{"compound": "zirconium monocarbide", "space_group": "Fm-3m", "system": "osmium diffusion via vacancies, on C's site, paired with a vacancy of C", "method": "optB86b-vdW on r²SCAN geometries", "remark": "not checked against measurements", "vacancy–solute binding energy, positive for attraction [eV]": 0.62}
{"compound": "NbN", "space_group": "P-6m2", "system": "Fe migration by the vacancy mechanism, on Nb's site, paired with a vacancy of Nb", "method": "optB86b-vdW on r²SCAN geometries", "remark": "not checked against measurements", "vacancy–solute binding energy, positive for attraction [eV]": 0.11}
{"compound": "diniobium nitride", "space_group": "P-31m", "system": "gallium diffusion via vacancies, on Nb's site, paired with a vacancy of Nb", "method": "optB86b-vdW on r²SCAN geometries", "remark": "not checked against measurements", "vacancy–solute binding energy, positive for attraction [eV]": 0.43}
{"compound": "tungsten carbide", "space_group": "P-6m2", "system": "gold diffusion via vacancies, on W's site, paired with a vacancy of W", "method": "DFT-r2SCAN", "remark": "not checked against measurements", "vacancy–solute binding energy, positive for attraction [eV]": 1.23}
{"compound": "hafnium mononitride", "space_group": "Fm-3m", "system": "palladium diffusion via vacancies, on Hf's site, paired with a vacancy of Hf", "method": "DFT-r2SCAN", "remark": "not checked against measurements", "vacancy–solute binding energy, positive for attraction [eV]": 0.08}
{"compound": "AlSc", "space_group": "Pm-3m", "system": "beryllium diffusion via vacancies, on Al's site, paired with a vacancy of Al", "method": "RPBE on r²SCAN geometries", "remark": "not checked against measurements", "vacancy–solute binding energy, positive for attraction [eV]": -0.05}
{"compound": "RhAl", "space_group": "Pm-3m", "system": "Ta migration by the vacancy mechanism, on Rh's site, paired with a vacancy of Rh", "method": "optB86b-vdW on r²SCAN geometries", "remark": "not checked against measurements", "vacancy–solute binding energy, positive for attraction [eV]": 0.13}
{"compound": "cobalt disilicide", "space_group": "Fm-3m", "system": "chromium diffusion via vacancies, on Co's site, paired with a vacancy of Co", "method": "RPBE on r²SCAN geometries", "remark": "not checked against measurements", "vacancy–solute binding energy, positive for attraction [eV]": 1.02}
{"compound": "molybdenum mononitride", "space_group": "Pnma", "system": "iridium diffusion via vacancies, on Mo's site, paired with a vacancy of Mo, axes b < c < a", "method": "PBEsol on r²SCAN geometries", "remark": "not checked against measurements; the perfect host can distort, which makes this less sure", "vacancy–solute binding energy, positive for attraction [eV]": 0.57}
{"compound": "AlTa2C", "space_group": "P63/mmc", "system": "platinum diffusion via vacancies, on Al's site, paired with a vacancy of Al", "method": "DFT-r2SCAN", "remark": "not checked against measurements", "vacancy–solute binding energy, positive for attraction [eV]": -0.18}
{"compound": "platinum dialuminide", "space_group": "Fm-3m", "system": "germanium diffusion via vacancies, on Al's site, paired with a vacancy of Al", "method": "optB86b-vdW on r²SCAN geometries", "remark": "not checked against measurements", "vacancy–solute binding energy, positive for attraction [eV]": 0.16}
{"compound": "hafnium monocarbide", "space_group": "Fm-3m", "system": "manganese diffusion via vacancies, on C's site, paired with a vacancy of C", "method": "optB86b-vdW on r²SCAN geometries", "remark": "not checked against measurements", "vacancy–solute binding energy, positive for attraction [eV]": 0.28}
{"compound": "nickel monoaluminide", "space_group": "Pm-3m", "system": "yttrium diffusion via vacancies, starting from Y on Ni's site and a vacancy of Ni, whose lowest pair has Y moved to Al's site", "method": "DFT-r2SCAN", "remark": "not checked against measurements; may not be converged with the cell's size; the host rearranges differently round the pair and the lone vacancy", "vacancy–solute binding energy, positive for attraction [eV]": 0.61}
{"compound": "tungsten disilicide", "space_group": "I4/mmm", "system": "iridium diffusion via vacancies, starting from Ir on Si's site and a vacancy of Si, whose lowest pair has Ir moved to W's site", "method": "PBEsol on r²SCAN geometries", "remark": "not checked against measurements; may not be converged with the cell's size; the host rearranges differently round the pair and the lone vacancy", "vacancy–solute binding energy, positive for attraction [eV]": 0.75}
{"compound": "AlMo3", "space_group": "Pm-3n", "system": "cadmium diffusion via vacancies, on Mo's site, paired with a vacancy of Mo", "method": "optB86b-vdW on r²SCAN geometries", "remark": "not checked against measurements", "vacancy–solute binding energy, positive for attraction [eV]": 1.56}
{"compound": "dititanium nitride", "space_group": "P42/mnm", "system": "antimony diffusion via vacancies, on Ti's site, paired with a vacancy of Ti", "method": "DFT-r2SCAN", "remark": "not checked against measurements; may not be converged with the cell's size; the host rearranges differently round the pair and the lone vacancy", "vacancy–solute binding energy, positive for attraction [eV]": 2.46}
{"compound": "titanium trialuminide", "space_group": "I4/mmm", "system": "molybdenum diffusion via vacancies, starting from Mo on Al's site and a vacancy of Al, whose lowest pair has Mo moved to Ti's site", "method": "PBEsol on r²SCAN geometries", "remark": "not checked against measurements; a lower, disordered structure isn't counted; the host rearranges differently round the pair and the lone vacancy", "vacancy–solute binding energy, positive for attraction [eV]": 0.79}
{"compound": "zirconium diboride", "space_group": "P6/mmm", "system": "rhenium diffusion via vacancies, on Zr's site, paired with a vacancy of Zr", "method": "DFT-r2SCAN", "remark": "not checked against measurements; may not be converged with the cell's size", "vacancy–solute binding energy, positive for attraction [eV]": 0.82}
{"compound": "Ti2AlC", "space_group": "P63/mmc", "system": "Rh migration by the vacancy mechanism, on Al's site, paired with a vacancy of Al", "method": "DFT-r2SCAN", "remark": "not checked against measurements", "vacancy–solute binding energy, positive for attraction [eV]": 0.27}
{"compound": "RuSi", "space_group": "Pm-3m", "system": "Ca migration by the vacancy mechanism, on Ru's site, paired with a vacancy of Ru", "method": "optB86b-vdW on r²SCAN geometries", "remark": "not checked against measurements; may not be converged with the cell's size", "vacancy–solute binding energy, positive for attraction [eV]": 0.37}
{"compound": "iridium monosilicide", "space_group": "Pnma", "system": "sodium diffusion via vacancies, on Si's site, paired with a vacancy of Si, axes b < a < c", "method": "DFT-r2SCAN", "remark": "not checked against measurements; may not be converged with the cell's size; the host rearranges differently round the pair and the lone vacancy", "vacancy–solute binding energy, positive for attraction [eV]": 1.10}
{"compound": "tantalum mononitride", "space_group": "P-62m", "system": "cobalt diffusion via vacancies, on Ta's site, paired with a vacancy of Ta", "method": "optB86b-vdW on r²SCAN geometries", "remark": "not checked against measurements; may not be converged with the cell's size", "vacancy–solute binding energy, positive for attraction [eV]": -0.23}
{"compound": "TiC", "space_group": "Fm-3m", "system": "Li migration by the vacancy mechanism, on Ti's site, paired with a vacancy of Ti", "method": "DFT-r2SCAN", "remark": "not checked against measurements", "vacancy–solute binding energy, positive for attraction [eV]": 1.83}
{"compound": "TiSi2", "space_group": "Fddd", "system": "Be migration by the vacancy mechanism, on Si's site, paired with a vacancy of Si, axes a < b < c", "method": "optB86b-vdW on r²SCAN geometries", "remark": "not checked against measurements", "vacancy–solute binding energy, positive for attraction [eV]": 0.02}
{"compound": "Ru2Al3", "space_group": "I4/mmm", "system": "Pd migration by the vacancy mechanism, starting from Pd on Al's site and a vacancy of Al, whose lowest pair has Pd moved to Ru's site", "method": "RPBE on r²SCAN geometries", "remark": "not checked against measurements; the host rearranges differently round the pair and the lone vacancy", "vacancy–solute binding energy, positive for attraction [eV]": 0.50}
{"compound": "TiN", "space_group": "Fm-3m", "system": "Os migration by the vacancy mechanism, on Ti's site, paired with a vacancy of Ti", "method": "PBEsol on r²SCAN geometries", "remark": "not checked against measurements", "vacancy–solute binding energy, positive for attraction [eV]": 0.34}
{"compound": "rhodium silicide", "space_group": "Pnma", "system": "palladium diffusion via vacancies, on Si's site, paired with a vacancy of Si, axes b < a < c", "method": "optB86b-vdW on r²SCAN geometries", "remark": "not checked against measurements", "vacancy–solute binding energy, positive for attraction [eV]": 0.37}
{"compound": "dimolybdenum carbide", "space_group": "Pbcn", "system": "gallium diffusion via vacancies, on Mo's site, paired with a vacancy of Mo, axes a < c < b", "method": "PBEsol on r²SCAN geometries", "remark": "not checked against measurements", "vacancy–solute binding energy, positive for attraction [eV]": 0.41}
{"compound": "molybdenum phosphide", "space_group": "P-6m2", "system": "iridium diffusion via vacancies, on Mo's site, paired with a vacancy of Mo", "method": "PBEsol on r²SCAN geometries", "remark": "not checked against measurements; a structure wasn't relaxed in its final electronic state", "vacancy–solute binding energy, positive for attraction [eV]": 0.31}
{"compound": "Ni2Al3", "space_group": "P-3m1", "system": "Y migration by the vacancy mechanism, on Ni's site, paired with a vacancy of Ni", "method": "PBEsol on r²SCAN geometries", "remark": "not checked against measurements; the host rearranges differently round the pair and the lone vacancy; in the lowest pair an atom of Al has filled the Ni vacancy and left its own site empty", "vacancy–solute binding energy, positive for attraction [eV]": 1.45}
{"compound": "vanadium mononitride", "space_group": "P-6m2", "system": "rhenium diffusion via vacancies, on V's site, paired with a vacancy of V", "method": "optB86b-vdW on r²SCAN geometries", "remark": "not checked against measurements", "vacancy–solute binding energy, positive for attraction [eV]": 0.50}
{"compound": "OsAl", "space_group": "Pm-3m", "system": "Sb migration by the vacancy mechanism, on Al's site, paired with a vacancy of Al", "method": "DFT-r2SCAN", "remark": "not checked against measurements; in the lowest pair an atom of Os has filled the Al vacancy and left its own site empty", "vacancy–solute binding energy, positive for attraction [eV]": 0.44}